{"compound": "rhombohedral AlLaO₃", "system": "Bi replacing Al, with the pure elements as reservoirs", "method": "HSE06 hybrid DFT", "remark": "not checked against measurements", "formation energy with the Fermi level at midgap [eV]": 9.71, "favoured charge state with the Fermi energy at the middle of the band gap [e]": 2, "E_f(q = +2, EF = E_VBM) [eV]": 4.24, "E_f(q = 0, EF = E_VBM) [eV]": 10.16}
{"compound": "Ni", "space_group": "Fm-3m", "system": "vanadium–vacancy pair moving on the Ni sublattice, path: the lowest for long-range travel", "method": "RPBE", "remark": "this method missed its lab check", "minimum eigenvalue of ΔPij = Pij(saddle) − ⟨Pij(ground state)⟩, averaged over orientations, P being the elastic dipole tensor (positive for expansion) [eV]": -1.1, "ΔP2 (ΔP1 ≤ ΔP2 ≤ ΔP3), principal values of the saddle-point elastic dipole minus the orientation-averaged ground-state dipole, positive = expansive [eV]": 0.2, "largest principal value of the saddle-point elastic dipole tensor relative to the orientationally averaged ground-state dipole tensor (positive for lattice expansion) [eV]": 7.5}
{"compound": "a-HfO2 surface, F surface density 6.7 nm⁻²", "system": "ligand transfer F* + Hhfac → hfac* + HF, which hands hfac to a top Hf atom (originally bonded to 5 F and 1 O), 1.19 nm² slab cell", "method": "HSE06-D3(BJ)//r2SCAN+rVV10", "remark": "r2SCAN+rVV10 missed its lab check on barriers; a higher saddle may lie on the way; a lower path may exist; a more strongly bound state lies off this path; one patch of a glass that a learned potential made; the barrier may be largely the molecule's release from another site; the surface is metastable, as it has a lower form", "overall activation energy with desorption included, taken as the largest climb from any state to a later one [eV]": 1.08}
{"compound": "w-AlN with 6.25% Hf and 2.08% compensating vacancies on the cation sublattice", "system": "biaxially strained (+2%) (0001) film, single Al44Hf3N48 SQS, coherent polarization reversal through the layered hexagonal phase", "method": "DFT-LDA", "remark": "not checked against measurements", "transition-state energy for polarization switching, relative to the initial polar state [meV per formula unit]": 191.7, "E_reversed − E_initial (dopants fixed in place) [meV per formula unit]": 1.6, "half of the polarisation reversal 2P_s along the c-axis [μC/cm2]": 118.3}
{"compound": "the reaction SiH(CH3)3* → Si(CH3)3* + H* on Mo(110) precovered with 7.1 CH3 per nm²", "system": "1.12 nm² cell", "method": "rev-vdW-DF2", "remark": "this method missed its lab check on clean surfaces' barriers; any barrier to entering the layer is left out", "transition-state energy referenced to the vapor-phase reactant [eV]": 0.15}
{"compound": "unmodified iridium (111)", "system": "ordered monolayer of the phosphonic acid C18H39O3P (R-PO(OH)2 → RPO3H* + ½ H2, R = octadecyl), molecular coverage 5.24 nm⁻², 1 per periodic cell", "method": "rev-vdW-DF2", "remark": "this kind of calculation missed its lab check", "SAM thickness (uncoated surface's top atom to molecules' top atom, H atoms excluded) [Å]": 26.0}
{"compound": "SiH2Cl2 adsorbed on a bare amorphous Al2O3 slab", "system": "coverage 0.90 per nm², reacted: split into SiH2Cl (on O) and Cl (on Al), 1 Si-Cl bond opened", "method": "RPBE-D3//r2SCAN+rVV10", "remark": "not checked against measurements; one small patch, and a learned potential made the glass; other products may be lower", "adsorption energy of the reacted state relative to the gas-phase molecule (negative if exothermic) [eV]": -2.23}
{"compound": "In-Ga-O in the amorphous phase (In:Ga at. ratio 2:1)", "system": "O atom (bonded to 3 In and 1 Ga; 2.83 Å from the defect) at an O vacancy holding one H (charge +1; as H on metal; the missing O was bonded to 2 In and 1 Ga; nearest metals Ga at 1.9 Å, In at 2.1 Å, In at 2.4 Å, Ga at 3.0 Å and In at 3.1 Å)", "method": "LAK on r2SCAN geometries", "remark": "such values missed their lab check; a learned potential made the glass", "C_Q(¹⁷O) [MHz]": 3.59}
{"compound": "gaseous Al(NH2)", "system": "name: amidoaluminium", "method": "binary-encounter-Bethe (BEB) theory on G0W0 levels//ωB97X-D3(BJ)", "remark": "not checked against measurements", "ionization rate constant Kiz for Maxwellian electrons at Te = 2 eV [m³/s]": 6e-16, "ionization rate constant Kiz for Maxwellian electrons at Te = 3 eV [m³/s]": 3.5e-15, "ionization rate constant Kiz for Maxwellian electrons at Te = 5 eV [m³/s]": 1.6e-14, "ionization rate constant Kiz for Maxwellian electrons at Te = 10 eV [m³/s]": 6.3e-14}
{"compound": "a free-standing (001) film of 6 cation layers cut from monoclinic (P21/c) Hf0.5Zr0.5O2", "system": "Hf and Zr in alternate planes, 2×1 cell, bare, doped with 1 Ta for Hf and 1 N for O per 53 Å² cell, dopants in the second cation layer at the face with the lower vacuum level before doping", "method": "r2SCAN+rVV10", "remark": "not checked against measurements; the k-mesh can miss a band edge", "vacuum level minus VBM at the face whose vacuum level was higher before doping [eV]": 8.02, "ionization energy of the face with the lower pre-doping vacuum level [eV]": 7.33, "EA of the face with the higher vacuum level before doping [eV]": 3.96, "EA of the face with the lower vacuum level before doping [eV]": 3.26, "calculated Eg (counting any surface states) [eV]": 4.07}
{"compound": "wurtzite AlN", "system": "Ta_Al, charge 0, spin 1, about C3v symmetry, nucleus: Ta with 5 N at 2.04 to 2.65 Å, part of the defect and with the most spin", "method": "DD-PBE0 on HSE06 geometries", "remark": "transition-metal guests' couplings missed their lab check; the orbital term is left out, and may be large; the isotropic part lacks core polarization", "anisotropic hf constant b(¹⁸¹Ta) (defined by A∥ = a + 2b) [MHz]": 25.1}
{"compound": "HfZrO4", "space_group": "P21", "system": "Pb on Hf's site, an ordered alloy", "method": "r2SCAN meta-GGA", "remark": "this charge state isn't settled", "r_min(Pb–O), charge state q = +2 [Å]": 2.04, "magnitude of the Pb displacement from its lattice site for defect charge +2 [Å]": 0.19, "r_min(Pb–O), charge state q = +1 [Å]": 2.11, "magnitude of the Pb displacement from its lattice site for defect charge +1 [Å]": 0.06}
{"compound": "pyridine adsorbed on Pt(111), with a quarter layer of O in fcc hollows (2×2)", "system": "coverage 0.94 per nm², reacted: split into C5H4N (on O and Pt) and H (on Pt), 1 C-H bond opened", "method": "vdW-DF2", "remark": "not checked against measurements; other products may be lower", "adsorption energy of the reacted state relative to the gas-phase molecule (negative if exothermic) [eV]": -1.28}
{"compound": "otherwise H-covered Si(110)", "system": "band of the Ge-H stretch of GeH2 bonded to Ge and Si (2 modes per cell) at the reacting site after the step Ge2H6(g) → Ge2H5* + H* (at two bonded surface atoms (bare Si and bare Si)), 1.3 nm² cell", "method": "rev-vdW-DF2", "remark": "the product may have lower forms", "average length of the stretching bonds [Å]": 1.545}
{"compound": "Cr atom at the [1-100]-axis symmetric tilt grain boundary on the (11-23) plane of hcp Ru", "system": "Ru substitutional site, 3.1 Å off the boundary plane, 1 solute/0.83 nm²", "method": "r2SCAN meta-GGA", "remark": "this method missed its lab check", "E_seg vs. substitutional solute in bulk Ru (E_seg < 0: segregation favored) [eV]": -0.10}
{"compound": "BH3 adsorbed on Rh(111) precovered with 1.3 hfac per nm²", "system": "1.57 nm² cell, hfac: hexafluoroacetylacetonate", "method": "rev-vdW-DF2", "shortest interfacial B–Rh bond, adsorbate B to surface Rh [Å]": 2.12, "shortest interfacial H–Rh bond, adsorbate H to surface Rh [Å]": 1.81, "largest B-H bond length inside the adsorbate [Å]": 1.32}
{"compound": "Ge(111) with a monolayer of H (one on each outermost Ge atom)", "system": "etch step (*Ge)SiF3 → *GeF + SiF2(g) (SiF2 leaving), A_cell = 1.25 nm²", "method": "r2SCAN+rVV10", "ΔE_ZPE to the separated products [eV]": -0.09}
{"compound": "(101)-oriented alpha-cristobalite SiO2 with 4.9 Q3 Si-OH surface sites per nm²", "system": "band of the skeletal bend at CH bonded to two C and Ru (mixed with the antisymmetric Ru-C stretch of CH bonded to two C and Ru; the lower in wavenumber of 2 such; 2 modes per cell) at the reacting site before the step O-Ru(C5H5)* + HCOOH → O-Ru(O2CH)* + CpH (earlier: RuCp2 binds at O-H and loses Cp as CpH), 1.6 nm² per periodic cell", "method": "GGA-PBEsol", "remark": "such values missed their lab check in r2SCAN+rVV10", "harmonic vibrational frequency (intensity-weighted average) [cm⁻¹]": 567}
{"compound": "bilayer of GaSe-type GaInS2 (S-Ga-In-S from the bottom) on PtSe2 in AbC AccA stacking", "system": "bottom-up stacking notation, uppercase anions, strained into a commensurate 1×1 cell", "method": "DFT-LDA", "remark": "not checked against measurements", "E_VBM − E_vac (top side) [eV]": -5.885, "conduction band minimum relative to the top vacuum level [eV]": -4.684}
{"compound": "Nb_ad on free-standing ML 2H-WS2", "method": "dielectric-dependent range-separated hybrid r2SCAN", "remark": "such values missed their lab check", "ε(+2/+1) − Ev [eV]": 0.29, "Ec − ε(+2/+1) [eV]": 2.64, "ε(+2/+1) − E_vac [eV]": -6.14}
{"compound": "La on Mo's site in amorphous MoN", "system": "mean over sites", "method": "RPBE on r2SCAN geometries", "remark": "not checked against measurements; a learned potential made the glass; some hops end in hardly any well; only 1 site gave a value; sites were chosen for an easy hop of the host's atom", "ΔE‡ for the hop into a neighboring Mo vacancy [eV]": 0.01, "difference in vacancy-mediated diffusion activation energy from Mo self-diffusion, taken as barrier difference less vacancy binding energy [eV]": -2.42}
{"compound": "3R-MoS2", "system": "Gd_Mo", "method": "G₀W₀@r2SCAN + r2SCAN+rVV10 relaxation energies", "remark": "a charge may not be stable; an unsure finite-size correction; not converged with the cell's size; not checked against measurements; 4f levels left out", "ε(-2/-3) − Ev [eV]": 1.29}
{"compound": "TiSi2", "space_group": "Fddd", "system": "free-standing 1.07 nm thick (001) film, a shortest and c longest, 5 atomic planes, 5.1 ordered Cl adatoms per nm² on the top side, I ∥ [1-10] at 300 K", "method": "PBEsol on rescaled r2SCAN geometries", "remark": "not checked against measurements", "ballistic conductance per unit width [G₀/nm]": 4.39, "area-specific ballistic conductance G_bal/A [×10¹⁵ S/m²]": 0.320, "conductance per unit cross section relative to bulk in the ballistic limit": 0.513, "bulk-normalized conductivity (CRTA, same τ as bulk)": 0.336}
{"compound": "added Ge atom in a-ZrO2", "system": "defect charge +4, EF at mid-gap, mean over cells (lowest-energy site in each)", "method": "HSE06 on r2SCAN geometries", "remark": "not checked against measurements; a learned potential made the glass", "E_sol (ref. free Ge atom) [eV]": -4.88}
{"compound": "individual Ni adatom at the Au(111) B-step with triangular microfacets", "method": "transition-state theory on PBEsol with r2SCAN+rVV10's prefactor", "remark": "the same calculation in r2SCAN+rVV10 missed its lab check on barriers; the adatom is metastable, as it's lower once it enters or rearranges the surface", "Γ_edge per path for hops along the step foot at 25 °C [s⁻¹]": 560000, "Γ_edge per path for hops along the step foot at 100 °C [s⁻¹]": 1.2e+07, "Γ_edge per path for hops along the step foot at 250 °C [s⁻¹]": 4e+08, "Γ_edge per path for hops along the step foot at 400 °C [s⁻¹]": 2.8e+09}
{"compound": "ZrC", "space_group": "Fm-3m", "system": "Pt diffusion by exchange with a vacancy, Zr-site substitutional–vacancy pair, vacancy also on the Zr site", "method": "r2SCAN meta-GGA", "remark": "not checked against measurements", "impurity–vacancy binding energy (positive if attractive) [eV]": 2.41}
{"compound": "amorphous In-Ga-Zn oxide (In:Ga:Zn = 2:3:1)", "system": "Zn atom (bonded to 4 O; to 5 O without the defect; 2.75 Å from the defect) at interstitial H (charge +1; as a hydroxyl; nearest metals Ga at 2.5 Å, Ga at 2.6 Å, Ga at 2.6 Å, Zn at 2.7 Å and In at 2.8 Å)", "method": "r2SCAN meta-GGA", "remark": "not checked against measurements; a learned potential made the glass; without the cell's charged background, about 0.2 eV higher per unit of positive charge; with the core hole its sign may differ", "initial-state ΔBE(Zn 1s) vs. the Zn mean in the defect-free film [eV]": 0.01, "initial-state Zn 1s core-level binding energy shift relative to the same atom in the defect-free structure [eV]": 0.36}
{"compound": "Nb at the coincidence interface of Rh(111) with Ti-terminated TiN(111)", "system": "substituting on the most open Rh site, one solute atom per 1.00 nm², matched at 16:13 surface cells, rotated by 13.9°, TiN strained by -0.4% and -0.4%", "method": "r2SCAN meta-GGA", "remark": "not checked against measurements; an idealized interface, with no sites tried inside the TiN", "E_seg vs. substitutional solute in bulk Rh (E_seg < 0: segregation favored) [eV]": 1.55}
{"compound": "beta-Ga2O3", "space_group": "C2/m", "system": "V_O-Be_Ga complex, Ga site: 6-fold O coordination, mean distance 2.00 Å, O site: 3-fold Ga coordination, mean distance 1.87 Å, net moment 1 μB (q = 0) and 0 μB (q = -1), metastable geometry for q = 0", "method": "r2SCAN meta-GGA", "remark": "one charge is never the lowest (negative U); the host also self-traps holes; from an extrapolated curve; such barriers missed their lab check, and real ones can be far lower", "classical hole-capture energy barrier from the crossing of the configuration-coordinate curves, initial charge -1 [eV]": 0.06}
{"compound": "wurtzite GaN", "space_group": "P63mc", "system": "As on N's site next to P on N's site, charge +1, C1 symmetry, local vibrational mode: the 3rd highest of 3, mainly a stretch of Ga-P, in a phonon gap", "method": "HSE06 at r2SCAN's lattice", "remark": "its lab check passed, but had no case like this", "harmonic wavenumber [cm⁻¹]": 391}
{"compound": "Co(0001) (clean surface)", "system": "surface Co atom (bonded to 9 Co, and to 2 C of the adsorbate; 0.2 Å above the adsorbate-free surface's top heavy atom) beside the adsorbed product of the step ZnEt* → Zn* + Et* (earlier: ZnEt2 dissociates at its bond to Et), adsorbed at an areal density of 1.19/nm²", "method": "r2SCAN+rVV10", "remark": "the product may have lower forms", "smallest bonded Co–Co distance [Å]": 2.47, "max. Co-Co bond distance [Å]": 2.51, "closest Co–C contact distance to the adsorbate [Å]": 2.17, "longest Co–C bond length to the adsorbate [Å]": 2.39}
{"compound": "OH/NH-terminated β-Si3N4(0001) (6.0 OH nm⁻², 6.0 NH nm⁻²)", "system": "band of the N-H stretch of weakly hydrogen-bonded NH bonded to two Si (one mode per cell) at the reacting site after the step O-H* + SiMe3(NMe2) → O-SiMe3* + HNMe2, 1.5 nm² per periodic cell", "method": "r2SCAN+rVV10", "remark": "such values missed their lab check in r2SCAN+rVV10; the product may have lower forms; rough for a hydrogen-bonded group", "fundamental frequency in the Morse oscillator model [cm⁻¹]": 3374}